DFT results

According to r2SCAN with HSE06 band edges, Mo substituting for Ta in monoclinic RbTaO₃ (site multiplicity 4, Wyckoff letter i, coordinates 0.26, 0, 0.7) has a spectral width of the emission at T = 300 K (h⁺ capture, initial q = 0) of 0.73 eV.

At the r2SCAN with HSE06 band edges level, Ba vacancy in Ba2Nb2O7 in Cmc21 (site 4a at 0 0.05 0) shows a photoluminescence linewidth at 300 K for recombination of a conduction-band electron with the defect in charge state +1 of 0.78 eV.

At the DD-RSH-CAM level, F substituting for O in cubic Y₂O₃ (remark: further charges may be stable) shows a spectral width of the emission at T = 300 K (h⁺ capture, initial q = 0) of 0.68 eV.

According to r2SCAN with HSE06 band edges, a S vacancy in CaZnOS in #186 has a photoluminescence linewidth at 300 K for recombination of a conduction-band electron with the defect in charge state +2 of 0.56 eV.